[r2SCAN+U] La₃FeO₆ (space group No. 36), T = 300 K: median phonon mean free path for heat conduction = 46 nm, median group speed of heat-conducting phonon modes = 2.6 km/s, τ_median of heat-conducting phonons = 12 ps
[HSE06 + SOC] K₂U₂O₇ (potassium diuranate) (space group No. 14), n-type conduction: Seebeck coefficient α for a doping density of 1e+18/cm³ at 900 K = -711 uV/K, Seebeck coefficient α for a doping density of 1e+19/cm³ at 900 K = -513 uV/K, Seebeck coefficient α for a doping density of 1e+20/cm³ at 900 K = -315 uV/K, Seebeck coefficient α for a doping density of 1e+21/cm³ at 900 K = -117 uV/K
[r2SCAN + SOC] YGeF₇ (space group No. 4), mobile holes (h⁺) (remark: The holes are so heavy that they may hop rather than move in bands, which the calculation assumes): Seebeck coefficient α for a doping density of 1e+18/cm³ at 300 K = 781 uV/K, Seebeck coefficient α for a doping density of 1e+19/cm³ at 300 K = 583 uV/K, Seebeck coefficient α for a doping density of 1e+20/cm³ at 300 K = 384 uV/K, Seebeck coefficient α for a doping density of 1e+21/cm³ at 300 K = 182 uV/K
[HSE06 + SOC] KSr₄(BO₃)₃ (space group No. 40), n-type conduction: maximum S²σ/τ at 300 K = 3.0 ×10¹⁰ W/(m K² s), maximum S²σ/τ at 600 K = 8.2 ×10¹⁰ W/(m K² s), maximum S²σ/τ at 900 K = 15 ×10¹⁰ W/(m K² s)
[r2SCAN] PdCrSnO6 (space group P42nm): E_form = -1.44 eV atom⁻¹
[r2SCAN] LaAg₂O₄ (space group No. 15): volume per atom = 13.8 Å³/atom
[HSE06 + SOC] LiAsSe2 (space group Cc): S_undoped(600 K) = -468 uV/K, S_undoped(900 K) = -388 uV/K
[r2SCAN] NaSr₄B₃N₆ (space group No. 229): Na-projected mean phonon frequency = 240 cm-1, Sr-projected mean phonon frequency = 125 cm-1, B-projected mean phonon frequency = 770 cm-1, N-projected mean phonon frequency = 485 cm-1